Simulation summary

## fluorinated α-phase Al₂O₃(0001), 15.3 bridging fluorine atoms per square nanometre, recoil ejection of F from the surface, kick 50° from the outward normal at a random open azimuth to the F atom, which has 2 F-Al bonds to the surface and is outermost, 1.37 nm² cell at 0 K, one trajectory after a recoil of 13.18 eV
r2SCAN molecular dynamics results
net upward shift of the fluorine atom 67.16 fs into the trajectory: 3.53 Å

## fluorinated bixbyite In2O3(111), with 10.1 F per nm², recoil ejection of F from the surface, kick along the outward normal to the F atom, which has 1 F-In bond to the surface and is outermost, 1.78 nm² cell at 0 K, one trajectory after a recoil of 4.362 eV
r2SCAN molecular dynamics results
net upward shift of the fluorine atom 8.41 fs into the trajectory: 0.53 Å
net upward shift of the fluorine atom 18.72 fs into the trajectory: 1.06 Å
net upward shift of the fluorine atom 31.9 fs into the trajectory: 1.58 Å
net upward shift of the fluorine atom 45.11 fs into the trajectory: 2.01 Å
net upward shift of the fluorine atom 62.72 fs into the trajectory: 2.52 Å